Simulation summary

Task: estimate the r2SCAN + transition-state theory with r2SCAN vibrations result for HfAl in Cmcm (stoichiometric crystal) (remark: this method missed its lab check on diffusion in compounds; a lower path may exist).
Answer: Ea of the net-transport (non-tracer) diffusivity of Al along a at 300 °C 3.59 eV, log₁₀ of the a-axis Al diffusivity for net mass transport (not the tracer diffusivity) in cm²/s at 100 °C -49.1, log₁₀ of the a-axis Al diffusivity for net mass transport (not the tracer diffusivity) in cm²/s at 300 °C -32.1, log₁₀ of the a-axis Al diffusivity for net mass transport (not the tracer diffusivity) in cm²/s at 400 °C -27.4, a-axis diffusion prefactor D0 for net transport of aluminum, not tracer 0.3 cm²/s and activation volume ΔV* of the net-transport diffusion coefficient of Al along a (not the tracer coefficient) 0.16 atomic volumes

Task: estimate the PBEsol + transition-state theory with r2SCAN vibrations result for monoclinic CuAl in C2/m, no. 12 (stoichiometric crystal, cell with β = 125°) (remark: the same calculation in r2SCAN missed its lab check on diffusion in compounds; leaves out a mechanism that could be faster; a lower path may exist).
Answer: diffusion activation energy Q of Al in the c direction at 300 °C (net atomic transport, not tracer) 2.00 eV, lg D of Al parallel to c at 100 °C, mass-transport diffusivity rather than tracer diffusivity, D in cm² s⁻¹ -27.0, lg D of Al parallel to c at 300 °C, mass-transport diffusivity rather than tracer diffusivity, D in cm² s⁻¹ -17.7 and lg D of Al parallel to c at 400 °C, mass-transport diffusivity rather than tracer diffusivity, D in cm² s⁻¹ -15.0